First-principles data

SiO2(101) surface (α-cristobalite) bearing 4.9 OH/nm² as single silanols, reaction O-H* + VOCl3 → O-VCl3(OH)* (addition across a double bond), 1.63 nm² cell by transition-state theory on r²SCAN+rVV10 (remark: not checked against measurements; a lower path may exist) → log10 of the surface reaction rate constant in s⁻¹, starting from the adsorbed state, at 300 °C 3.7, log10 of the surface reaction rate constant in s⁻¹, starting from the adsorbed state, at 400 °C 4.9